When PbCdSnTe3 (P1, #1) is calculated with HSE06, the theoretical occupied-unoccupied gap is 0.082 eV. We ran HSE06 on MgZn4Se5 (I-4) and found that its theoretical largest gap near EF is 2.579 eV and its theoretical occupied-unoccupied gap is 2.579 eV. We ran r²SCAN on YSc2WHf3N8 (C2/m, #12) and found that its density of states N(E) averaged over approximately EF ± 0.4 eV is 0.293 states/eV per atom and its mixing enthalpy with respect to R-3m Sc3WHf3N8 and R-3m Y3WHf3N8 is 16.90 meV per atom. We ran PBEsol on CaLaAgTe3 (P21/m, #11) and found that its formation energy from the elements is -1.23 eV per atom. We ran r2SCAN+SOC on In substituting for Ag in MgY3Ag4 (P4/mmm) (1 in 16) and found that its density of states N(E) averaged over approximately EF ± 0.4 eV is 0.654 states/eV per atom. We ran PBEsol on LaZrPd2Sb2 (P-3m1, #164) and found that its lowest zone-centre optic mode frequency (negative when imaginary) is 52.65 cm⁻¹. We ran r²SCAN on neutral V_Ge in Y2Ge2Bi (P4/mbm, #127) (periodic cell with 30 atoms) and found that its density of states N(E) averaged over approximately EF ± 0.4 eV is 0.467 states/eV per atom. When Pt_Ir (site 2 of 2) in RuIr3 (I4/mmm, #139) (1/24 substitution) is calculated with r2SCAN+rVV10, the density of states N(E) averaged over approximately EF ± 0.4 eV is 0.856 states/eV per atom. When Cd substituting for Al in MoCuAl4 (I4/mmm) (1 in 16) is calculated with LDA (remark: doubtful: it includes the strain energy of another functional's geometry), the substitution energy E_sub is 0.83 eV. We ran mBEEF on the (110) surface of Pb3Se2Te (P2/m) (7.6 Å film) and found that its conduction band minimum below the vacuum level is 4.21 eV. We ran PBEsol on Bi_Ag (site 1 of 2) in silver thiophosphate (Ag3PS4) (Pmn21, #31) (1/12 substitution) and found that its substitution energy E_sub is 0.64 eV. When the (110) surface plane of Sc3Ru2Cu (P4/mmm, #123) (4.5 Å thick film) is calculated with PBEsol, the E_surf is 1.80 J m-2. We ran r²SCAN on Se substituting for O (next to 1 Ir) in Ba2IrO4 (I4/mmm) (1 in 20) and found that its density of states N(E) averaged over approximately EF ± 0.4 eV is 0.477 states/eV per atom. We ran r2SCAN+SOC on the (110) surface plane of Heusler ScPd2Al (8.9 Å thick film) (remark: doubtful: it includes the strain energy of another functional's geometry) and found that its E_surf is 1.36 J m-2. When the (010) surface plane of Ga2PSb (Cm, #8) (10.2 Å thick film) is calculated with MS-B86bl, the conduction band minimum below the vacuum level is 3.97 eV. When LaGa6Al (P4/mmm, #123) is calculated with HSE06, the density of states N(E) averaged over approximately EF ± 0.4 eV is 0.282 states/eV per atom.